Calculated properties

alpha-quartz silica, pair made of interstitial sodium and substitutional boron on the silicon site | hybrid DFT (HSE06) (remark: the host may rearrange around B_Si–Na_i(-2); some electrons of B_Si–Na_i(-2) may be the host's own; shallow levels aren't counted) | lowest stable charge -2 e
baddeleyite-type hafnium oxide, pair made of substitutional silicon on the hafnium site and substitutional sulfur on the oxygen site | hybrid DFT (HSE06) (remark: some electrons of S_O–Si_Hf(-2) may be the host's own; a level of S_O–Si_Hf may be missing; shallow levels aren't counted) | lowest stable charge -2 e